Formula & Space group & Case & Functional & Remark & Result \\
\hline
indium phosphide (InP) & No. 216 & (111)[$\bar{1}$$\bar{1}$2] shear loading, all other σ$_{ij}$ = 0 & r2SCAN & - & shear modulus (at small strain) 26.8 GPa \\
clean (111) surface of aluminum & - & Cl atom (in Cl3MoO; bonded to Mo, and to Al of the surface; one of 3 alike) of the adsorbed product of the step MoOCl4 → MoOCl3* + Cl*, surface coverage 0.91 nm⁻² & RPBE ΔSCF on r2SCAN+rVV10 geometries & its lab check passed, but had no case like this; the product may have lower forms & core-level Cl 2p3/2 binding energy (from the Fermi level, calibrated to one measured line) 198.92 eV \\
titanium silicide (TiSi$_{2}$) & No. 70 & titanium vacancy ($\mathrm{V_{Ti}}$), a < b < c & r2SCAN + transition-state theory with r2SCAN vibrations & this method missed its lab check on diffusion in compounds & log10 of the defect's own diffusion coefficient in cm²/s at 300 °C (along c) -33.9 \\
gaseous RuF(CO)4 & - & name: tetracarbonylfluororuthenium & ωB97M-V without VV10//ωB97X-D3(BJ) & not checked against measurements & mean static electronic polarizability 14.3 Å³ \\
ligand-elimination step Mo(CH$_{2}$CHCHCH$_{2}$)* + O* → Mo* + CH$_{2}$CHCH(CH$_{2}$)O* on Mo(110) & - & - & r2SCAN+rVV10//rev-vdW-DF2 & this method puts whole depositions too far uphill & reaction energy (each species adsorbed separately) 2.02 eV \\
amorphous In-Ga-Zn oxide (In:Ga:Zn = 2:1:1) & - & O atom (bonded to 3 In and 1 Ga; 3.60 Å from the defect) at interstitial H (charge +1; as a hydroxyl; nearest metals Zn at 2.5 Å, Ga at 2.5 Å, In at 2.6 Å, Ga at 2.7 Å and In at 2.8 Å) & LAK on r2SCAN geometries & such values missed their lab check; a learned potential made the glass & quadrupole coupling C_Q of ¹⁷O -2.44 MHz \\
CsCl-type ZrRu & - & r2SCAN-optimized geometry & HSE06 & - & mean Fermi velocity 9.15 ×10⁵ m/s \\
gas-phase dissociative ionization e⁻ + AlHMe → AlMe⁺ + H + 2 e⁻ & - & - & B2GP-PLYP-D3(BJ)//ωB97X-D3(BJ) & not checked against measurements & thermochemical threshold energy at 0 K 9.61 eV \\
initially bare amorphous HfO2, after adsorbing 10.0 HBr per nm² & - & removal of one surface atom as H2O(g), 1.20 nm² cell & rev-vdW-DF2//r2SCAN+rVV10 & not checked against measurements; a rebuilt layer, which a real surface needn't reach; an upper bound; one patch of a glass that a learned potential made & removal energy (at the easiest site found, with any ligands taken from the surface) 1.03 eV \\
polar o-ZrO$_{2}$ with 6.25% of the cations replaced by Ti & - & (001) film, -2% biaxial strain, Zr$_{30}$Ti$_{2}$O$_{64}$ SQS cell, homogeneous polarization switching via Pbcm with O crossing the cation planes & HSE06 on r2SCAN+rVV10 geometries & - & calculated band gap (at the transition state) 4.79 eV \\
gas-phase dissociative ionization e⁻ + Ru(allyl)Br(CO)2 → Ru(allyl)(CO)2⁺ + Br + 2 e⁻ & - & - & B2GP-PLYP-D3(BJ)//ωB97X-D3(BJ) & not checked against measurements & thermochemical threshold energy at 0 K 9.95 eV \\
(2×1)-reconstructed Si(001) with all other surface sites left bare & - & band of the Si-H stretch of SiH bonded to Ge and two Si (one mode per cell) at the reacting site before the step H* + Cl* → HCl(g) (at the two atoms of one dimer (Si-H and Ge-Cl)), cell area 2.4 nm² & PBEsol & - & harmonic wavenumber 2113 cm-1 \\